[DFT (LDA)] calcium- and zirconium-codoped wurtzite GaN, with 16.7% and 16.7% of cation sites occupied, respectively, (0001) film, biaxial strain ε = 0%, one Ga32Ca8Zr8N48 quasirandom cell, no domain walls (remark: not checked against measurements): stiffness matrix element C11 = 245 GPa, stiffness matrix element C12 = 130 GPa, stiffness matrix element C13 = 118 GPa, stiffness matrix element C33 = 214 GPa, stiffness matrix element C44 = 63 GPa
[RPBE//rev-vdW-DF2] reaction Cu(acac)2* → Cu(acac)* + acac* on Al-terminated θ-CuAl2(001) precovered with 1.1 acac per nm², 1.83 nm² cell, acac: acetylacetonate (remark: the saddle has no imaginary mode on a rigid slab): transition-state energy referenced to the vapour-phase reactant = -1.88 eV
[r2SCAN (VASP)] Ag [Fm-3m], iridium on a silver site at a coherent twin boundary (CTB) on (111) (remark: this method missed its lab check): Δγ per 1% of sites (dilute random solution estimate) = 1.2 mJ/m²
[DFT-r2SCAN] α-Al2O3 [R-3c], Zr on Al's site, net spin 1 μB at charge 0 and 2 μB at charge -1 (remark: such energies were too low in their lab check): vertical optical ionization energy, electron to the conduction band, initial charge state -1 = 1.72 eV, vertical emission energy for radiative hole capture at charge state -1 = 5.43 eV